First-principles data

With r2SCAN meta-GGA, we obtain for the (311) surface plane of double perovskite Sr2AlTaO6 a surface energy σ of 1.47 J/m². Calculations on the (001) surface plane of orthorhombic GdAl in Pbcm, no. 57 with r2SCAN meta-GGA yield a surface energy σ of 1.13 J/m².